First-principles data

Q: What does rev-vdW-DF2//r2SCAN+rVV10 give for the reaction Ru(EtCp)* + H2 → RuH* + EtCpH on AlN(0001), with NH2 on three in four of the top Al atoms and NH3 on the rest, carrying the product of N-H* + Ru(EtCp)(NC4H4) → N-Ru(EtCp)* + pyrrole (1.00 nm² surface unit cell) (remark: not checked against measurements; the polar slab has an unscreened field; the precursor's own reaction is doubtful)?
A: The ΔE_rxn (separated reactants → adsorbed products) is 1.05 eV, the reaction energy to the fully separated products, referenced to the separated reactants is 3.21 eV and the product desorption energy is 2.16 eV.

Q: What does r2SCAN+rVV10 give for the reaction C2H5S* → C2H5* + S* at a full inhibitor layer of diethyl sulfide (bound by Et2S → C2H5S* + C2H5*; 2.2 per nm²) on bare TiN(100) (1.78 nm² cell) (remark: this method missed its lab check on layers' densities and losses; the products may lie far above their lowest places; the reference surface relaxed to a lower form)?
A: The ΔEr (products adsorbed on the surface) is 0.56 eV.

Q: What does optB88-vdW//r2SCAN+rVV10 give for the reaction C6H9* + H2 → BuCCH + H* at a full inhibitor layer of 1-hexyne (bound by BuCCH → C6H9* + ½ H2; 6.3 per nm²) on bare Ru(0001) (1.57 nm² cell) (remark: r2SCAN+rVV10 missed its lab check on layers' densities and losses)?
A: The ΔE_rxn (separated reactants → adsorbed products) is -0.14 eV, the reaction energy to the fully separated products, referenced to the separated reactants is 1.45 eV and the product desorption energy is 1.58 eV.

Task: estimate the rev-vdW-DF2//r2SCAN+rVV10 result for the reaction O-H* + Ru(C6H6)(chd) → O-Ru(C6H6)(chd·H)* (Ru(C6H6)(chd) = (benzene)(1,3-cyclohexadiene)ruthenium) on hydroxylated monoclinic ZrO2(-111), with 4.5 bridging OH per nm² (1.33 nm² cell) (remark: not checked against measurements).
Answer: ΔE_rxn (separated reactants → adsorbed products) 0.18 eV

Task: estimate the RPBE//r2SCAN+rVV10 result for the reaction Ru(tmm)(CO)3 → RuC6H6O2* + CO* (Ru(tmm)(CO)3 = tricarbonyl(trimethylenemethane)ruthenium) on Mo(110) surface covered by half a monolayer of oxygen on triply coordinated sites in a (2×1) pattern (1.12 nm² surface unit cell) (remark: not checked against measurements).
Answer: ΔE_rxn (separated reactants → adsorbed products) 1.41 eV

Task: estimate the rev-vdW-DF2//r2SCAN+rVV10 result for the reaction O-H* + Ge2H6 → O-GeH3* + GeH4 on amorphous HfO2 with 6.7×10¹⁴ OH/cm² (1.19 nm² surface unit cell) (remark: not checked against measurements; one patch of a glass that a learned potential made).
Answer: ΔE_rxn (separated reactants → adsorbed products) -0.26 eV, reaction energy to the fully separated products, referenced to the separated reactants 0.09 eV and product desorption energy 0.34 eV

Q: What does rev-vdW-DF2//r2SCAN+rVV10 give for the reaction O-[C3H9Si]* + MoO2(acac)2 → O-MoO(acac)2(O[C3H9Si])* (MoO2(acac)2 = bis(acetylacetonato)dioxomolybdenum) at a full inhibitor layer of (dimethylamino)trimethylsilane (bound by SiMe3(NMe2) + H* → SiC3H9* + C2H7N; 2.7 per nm²), less one molecule per cell, on amorphous Al2O3 with 7.2 OH per nm² (1.11 nm² cell) (remark: not checked against measurements; one patch of a glass that a learned potential made; the slab has a lower form)?
A: The ΔE_rxn (separated reactants → adsorbed products) is -0.83 eV.

Q: What does rev-vdW-DF2//r2SCAN+rVV10 give for the reaction MoCl5 → MoCl4* + Cl* at a full inhibitor layer of phenylphosphonic acid (bound by PhPO3H2 → PC6H6O3* + ½ H2; 2.0 per nm²), less one molecule per cell, on clean W(110) surface (1.48 nm² surface unit cell) (remark: not checked against measurements; other bonds change too)?
A: The ΔE_rxn (separated reactants → adsorbed products) is -6.47 eV.

Q: What does r2SCAN+rVV10 give for the reaction O-H* + Ta(NtBu)(NMe2)3 → O-Ta(NHtBu)(NMe2)3* (Ta(NtBu)(NMe2)3 = (tert-butylimido)tris(dimethylamido)tantalum) at a full inhibitor layer of (dimethylamino)trimethylsilane (bound by SiMe3(NMe2) + H* → SiC3H9* + C2H7N; 2.8 per nm²), less one molecule per cell, on amorphous SiO2 with 4.1 OH per nm² (1.45 nm² cell) (remark: not checked against measurements; one patch of a glass that a learned potential made; the slab has a lower form)?
A: The ΔE_rxn (separated reactants → adsorbed products) is -1.29 eV.

Q: What does RPBE//r2SCAN+rVV10 give for the reaction hexyne → C6H9* + H* (by C-H scission, on the surface's metal atoms; hexyne = 3-hexyne) on clean c-TaN(100), distorted (1.54 nm² surface unit cell) (remark: not checked against measurements; a structure isn't fully relaxed; its electronic state is in doubt; the ideal slab's distortion is peculiar to this cell)?
A: The ΔE_rxn (separated reactants → adsorbed products) is -1.04 eV.

Task: estimate the HSE06-D3(BJ)//r2SCAN+rVV10 result for the reaction Ru(PhEt)* + H2 → RuH(PhEt·H)* on amorphous MoO3 with 4.1 OH per nm² (a model of molybdenum's native oxide), carrying the product of Ru(PhEt)(Et-chd) → Ru(PhEt)* + Et-chd (1.46 nm² surface unit cell) (remark: not checked against measurements; one patch of a glass that a learned potential made; the precursor's own reaction is doubtful).
Answer: ΔE_rxn (separated reactants → adsorbed products) -0.39 eV

Q: What does rev-vdW-DF2//r2SCAN+rVV10 give for the reaction C2H2N3* + H2 → triazole + H* at a full inhibitor layer of 1,2,4-triazole (bound by triazole → C2H2N3* + ½ H2; 5.4 per nm²) on clean Cu(111) surface (1.48 nm² surface unit cell) (remark: r2SCAN+rVV10 missed its lab check on layers' densities and losses)?
A: The ΔE_rxn (separated reactants → adsorbed products) is -0.06 eV, the reaction energy to the fully separated products, referenced to the separated reactants is 0.38 eV and the product desorption energy is 0.44 eV.